PET-OMat-S (machine-learned potential) predicts that ScNi3 (Pm-3m, no. 221) has a longitudinal wave speed cL in a polycrystal of 5.698 km s⁻¹, a transverse sound velocity vt of the polycrystalline aggregate of 3.039 km s⁻¹ and an elastic-constant Debye temperature TD of 433.5 K.

PET-OMat-S (machine-learned potential) predicts that trinickel silicide (Pm-3m, no. 221) has a longitudinal wave speed cL in a polycrystal of 6.771 km s⁻¹, a transverse sound velocity vt of the polycrystalline aggregate of 3.740 km s⁻¹ and an elastic-constant Debye temperature TD of 562.7 K.

PW91 gives rock-salt lanthanum phosphide a longitudinal wave speed cL in a polycrystal of 5.109 km s⁻¹, a transverse sound velocity vt of the polycrystalline aggregate of 2.985 km s⁻¹ and an elastic-constant Debye temperature TD of 325.0 K.

PET-OMat-S (machine-learned potential) gives GaSc3N4 (P-43m, no. 215) a longitudinal wave speed cL in a polycrystal of 7.377 km s⁻¹, a transverse sound velocity vt of the polycrystalline aggregate of 3.611 km s⁻¹ and an elastic-constant Debye temperature TD of 501.8 K.

PET-OMat-S (machine-learned potential) gives PdRh3 (Pm-3m, no. 221) a longitudinal wave speed cL in a polycrystal of 5.460 km s⁻¹, a transverse sound velocity vt of the polycrystalline aggregate of 2.935 km s⁻¹ and an elastic-constant Debye temperature TD of 401.7 K.

SevenNet-l3i5 (machine-learned potential) gives VAl3N (Pm-3m, no. 221) a longitudinal wave speed cL in a polycrystal of 5.953 km s⁻¹, a transverse sound velocity vt of the polycrystalline aggregate of 2.787 km s⁻¹ and an elastic-constant Debye temperature TD of 398.3 K.

LDA predicts that Hg4Te3Se (P-43m, no. 215) (in the Cd4Te3Se lattice) (remark: doubtful: the k-mesh, or the interpolation on it, may be too coarse) has a longitudinal wave speed cL in a polycrystal of 2.873 km s⁻¹, a transverse sound velocity vt of the polycrystalline aggregate of 1.134 km s⁻¹ and an elastic-constant Debye temperature TD of 121.0 K.

PET-OMat-S (machine-learned potential) predicts that half-Heusler LiMgBi (F-43m) has a longitudinal wave speed cL in a polycrystal of 3.250 km s⁻¹, a transverse sound velocity vt of the polycrystalline aggregate of 1.839 km s⁻¹ and an elastic-constant Debye temperature TD of 203.8 K.

EAM (force field) predicts that B2 ZrCu has a longitudinal wave speed cL in a polycrystal of 4.547 km s⁻¹, a transverse sound velocity vt of the polycrystalline aggregate of 2.263 km s⁻¹ and an elastic-constant Debye temperature TD of 298.5 K. Experimentally, ZrCu (amorphous) has a transverse speed of sound of 1.98 km/s (ultrasonic velocity) and a Debye temperature of 231 K.

rigid-ion Morse (force field) gives MgZnAl4O8 (F-43m) a longitudinal wave speed cL in a polycrystal of 8.946 km s⁻¹, a transverse sound velocity vt of the polycrystalline aggregate of 4.502 km s⁻¹ and an elastic-constant Debye temperature TD of 713.2 K.

GFN1-xTB (tight binding) gives zinc-blende SiGe a longitudinal wave speed cL in a polycrystal of 5.958 km s⁻¹, a transverse sound velocity vt of the polycrystalline aggregate of 3.284 km s⁻¹ and an elastic-constant Debye temperature TD of 382.4 K.

GGA-PBEsol predicts that K2AgGaF6 (Fm-3m, no. 225) has a longitudinal wave speed cL in a polycrystal of 4.285 km s⁻¹, a transverse sound velocity vt of the polycrystalline aggregate of 1.783 km s⁻¹ and an elastic-constant Debye temperature TD of 241.3 K.

SevenNet-0 (machine-learned potential) gives L12 Fe3Pt (Pm-3m, no. 221) a longitudinal wave speed cL in a polycrystal of 4.126 km s⁻¹, a transverse sound velocity vt of the polycrystalline aggregate of 1.599 km s⁻¹ and an elastic-constant Debye temperature TD of 229.1 K.

SevenNet-0 (machine-learned potential) gives niobium carbide (Fm-3m, no. 225) (in the VC lattice) a longitudinal wave speed cL in a polycrystal of 9.570 km s⁻¹, a transverse sound velocity vt of the polycrystalline aggregate of 4.608 km s⁻¹ and an elastic-constant Debye temperature TD of 742.4 K. In the lab, unstrained NbC (NaCl type, Fm-3m) shows a Debye temperature of 637 K (298 K, diffraction, X-ray Debye-Waller factors).

PET-MAD-S 1.6 (machine-learned potential) gives cubic perovskite BaMoO3 a longitudinal wave speed cL in a polycrystal of 6.351 km s⁻¹, a transverse sound velocity vt of the polycrystalline aggregate of 3.560 km s⁻¹ and an elastic-constant Debye temperature TD of 499.3 K.

MACE-MPA-0 (machine-learned potential) gives BaAl2 (Fd-3m, no. 227) a longitudinal wave speed cL in a polycrystal of 4.261 km s⁻¹, a transverse sound velocity vt of the polycrystalline aggregate of 2.728 km s⁻¹ and an elastic-constant Debye temperature TD of 301.8 K.